Simulation summary

Σ11 (113)[1-10] symmetric tilt grain boundary in rock-salt HfN by r2SCAN meta-GGA => smallest distance between two Hf atoms 3.11 Å, closest Hf-N approach 2.04 Å, smallest distance between two N atoms 2.84 Å